* NiAs-type barium oxide [P63/mmc, No. 194], ε_biax = -1% in the (10-10) plane: r2SCAN lattice constant c 6.549 Å, density 6.272 g/cm³, mean distance to the nearest neighbour 2.721 Å, shortest distance from O to its first shell of neighbours 2.721 Å, longest distance from O to its first shell of neighbours 2.747 Å, strain normal to the (10-10) plane 0.896 %; vs experimental value: unstrained BaO (Fm-3m): density = 5.992 g/cm³
* SrPdP [I41md], -1.5% uniaxial strain along [100]: r2SCAN lattice constant c 14.49 Å, density 5.782 g/cm³, mean distance to the nearest neighbour 2.675 Å, shortest distance from Sr to its first shell of neighbours 3.182 Å, longest distance from Sr to its first shell of neighbours 3.231 Å, mean transverse strain 0.422 %
* trigonal InAl2P2As [P3m1, No. 156], ε_biax = +3% in the (10-10) plane: r2SCAN lattice constant c 10.18 Å, density 3.547 g/cm³, mean distance to the nearest neighbour 2.460 Å, shortest distance from As to its first shell of neighbours 2.490 Å, longest distance from As to its first shell of neighbours 2.584 Å, strain normal to the (10-10) plane -1.894 %
* BaCrNiAs2 [I-4m2], +1.2% biaxial strain in the (100) plane: r2SCAN (remark: doubtful) lattice constant c 13.38 Å, density 6.158 g/cm³, mean distance to the nearest neighbour 2.630 Å, shortest distance from As to its first shell of neighbours 2.425 Å, longest distance from As to its first shell of neighbours 2.444 Å, strain normal to the (100) plane -0.633 %
* tetragonal barium manganese gallium germanide (BaMnGa2Ge) [P4/mmm, No. 123], ε_biax = +1.2% in the (100) plane: r2SCAN lattice constant c 4.693 Å, density 6.314 g/cm³, mean distance to the nearest neighbour 2.557 Å, shortest distance from Ba to its first shell of neighbours 3.330 Å, longest distance from Ba to its first shell of neighbours 3.366 Å, strain normal to the (100) plane -0.230 %
* tetragonal Ag2HgGeTe4 [I-42m, No. 121], ε_biax = +1% in the (100) plane: r2SCAN lattice constant c 12.84 Å, density 6.386 g/cm³, mean distance to the nearest neighbour 2.699 Å, shortest distance from Ag to its first shell of neighbours 2.772 Å, longest distance from Ag to its first shell of neighbours 2.775 Å, strain normal to the (100) plane -1.389 %
* tetragonal intermetallic Mg3Au2In [P4/mmm, No. 123]: r2SCAN (remark: doubtful: two programs disagree under PBEsol) lattice constant c 10.97 Å
* chalcopyrite copper indium sulfide, ε_biax = -1% in the (100) plane: r2SCAN lattice constant c 11.02 Å, density 4.778 g/cm³, mean distance to the nearest neighbour 2.350 Å, shortest distance from S to its first shell of neighbours 2.304 Å, longest distance from S to its first shell of neighbours 2.487 Å, strain normal to the (100) plane 1.331 %; vs experimental value: unstrained CuInS2 (roquesite, I-42d): a = 5.51, c = 11.05 Å, density = 4.8 g/cm³ (given as specific gravity)
* ZrHgS2 [R-3m]: r2SCAN (remark: doubtful: two programs disagree under PBEsol) lattice constant c 26.87 Å
* scheelite-type ScVO4 [I41/a], -1% biaxial strain in the (110) plane: r2SCAN lattice constant c 10.51 Å, density 4.284 g/cm³, mean distance to the nearest neighbour 1.803 Å, shortest distance from V to its first shell of neighbours 1.717 Å, longest distance from V to its first shell of neighbours 1.737 Å, strain normal to the (110) plane 1.234 %; vs experimental value: unstrained ScVO4 (I41/amd): density = 3600 kg/m³
* tetragonal intermetallic Ir2CuZn [P4mm, No. 99], uniaxial [100] strain of +1.5%: r2SCAN lattice constant c 7.153 Å, density 15.83 g/cm³, mean distance to the nearest neighbour 2.612 Å, shortest distance from Cu to its first shell of neighbours 2.572 Å, longest distance from Cu to its first shell of neighbours 2.761 Å, mean transverse strain -0.633 %
* triclinic barium copper silver oxide (Ba2CuAgO8) [P1, No. 1]: HSE06 (remark: doubtful: two programs disagree under PBEsol) lattice constant c 6.478 Å